First-principles data

With hybrid DFT (HSE06), we obtain for interstitial Ag in wurtzite InN in P63mc a distance from the Ag atom to its nearest neighbour, N (charge +1) of 2.28 Å.